Calculated properties

[r²SCAN+rVV10] In₄As₃S (I-42m, No. 121): average volume per atom = 28.6 A^3/atom
[r²SCAN+rVV10] ScGeTe₃ (P2₁/m, No. 11): average volume per atom = 29.2 A^3/atom
[r²SCAN+rVV10] Rb₃ScNp₂S₆ (C2/m, No. 12): average volume per atom = 27.1 A^3/atom
[r²SCAN] Sc₂Ni₃Ga₅ (Cmc2₁, No. 36): average volume per atom = 14.9 A^3/atom
[r²SCAN+U] BaCo₄Sb₂O₁₂ (I4/m, No. 87): average volume per atom = 11.2 A^3/atom
[r²SCAN] LiYb(CO₃)₂ (C2/c, No. 15): average volume per atom = 10.1 A^3/atom
[r²SCAN] Li₂La₃AmSb₂O₁₂ (P1, No. 1): average volume per atom = 12.8 A^3/atom
[r²SCAN] Ba₆Y₂PtRu₃O₁₈ (P3m1, No. 156): average volume per atom = 14.7 A^3/atom
[r²SCAN+rVV10] KNa₂In₃Cl₆ (C2/m, No. 12): average volume per atom = 27.9 A^3/atom
[r²SCAN+rVV10] La₄BiSb₂N₂ (C2/m, No. 12): average volume per atom = 28.3 A^3/atom
[r²SCAN] La2YNi (Cmcm): average volume per atom = 28.7 A^3/atom
[r²SCAN+rVV10] C24H24I6N12O2 (P-1): average volume per atom = 12.9 A^3/atom
[r²SCAN] YPd₄Pt (C2/m, No. 12): average volume per atom = 16.5 A^3/atom
[r²SCAN+rVV10] CeBiBr₆ (C2/m, No. 12): average volume per atom = 35.5 A^3/atom
[r²SCAN] Yb₂CoIr₃ (R-3m, No. 166): average volume per atom = 16.9 A^3/atom
[r²SCAN] BaO (P6₃/mmc, No. 194): average volume per atom = 21.0 A^3/atom
[r²SCAN+rVV10] ordered In₀.₅Al₀.₅PSe₄ (P222, No. 16): average volume per atom = 29.9 A^3/atom
[r²SCAN] CaLaMg₄Pt₂ (Amm2, No. 38): average volume per atom = 23.1 A^3/atom
[r²SCAN] Rb₂NpO₂F₄ (C2/m, No. 12): average volume per atom = 17.9 A^3/atom
[r²SCAN+rVV10] Si₂HI (P2₁, No. 4): average volume per atom = 25.3 A^3/atom
[r²SCAN] Zn₂OF₂ (Ibam, No. 72): average volume per atom = 11.8 A^3/atom
[r²SCAN] Ca₂Pd₄Ge₃Bi (P-4m2, No. 115): average volume per atom = 20.2 A^3/atom
[r²SCAN] MnSc₂HfS₆ (R3, No. 146): average volume per atom = 20.9 A^3/atom
[r²SCAN] La₂RuIr₃Ga₄ (P-4m2, No. 115): average volume per atom = 19.0 A^3/atom
[r²SCAN] MnFe3Al2 (Cmmm): average volume per atom = 12.7 A^3/atom
[r²SCAN] Sc₄CuC₂Sb (P-6m2, No. 187): average volume per atom = 16.9 A^3/atom
[r²SCAN] Mg₅CuAg₆ (Immm, No. 71): average volume per atom = 17.4 A^3/atom
[r²SCAN+rVV10] ordered Ba₀.₂₅Ca₀.₇₅S (P6₃/mmc, No. 194): average volume per atom = 24.9 A^3/atom
[r²SCAN] Ir₃Cu₂ (R-3m, No. 166): average volume per atom = 13.3 A^3/atom
[r²SCAN+rVV10] Ca₂LaSe₃ (Immm, No. 71): average volume per atom = 26.5 A^3/atom
[r²SCAN] FeCo₅Pt₆ (Immm, No. 71): average volume per atom = 13.5 A^3/atom
[r²SCAN+rVV10] Sr₂SnTeSe₅ (Cmc2₁, No. 36): average volume per atom = 29.0 A^3/atom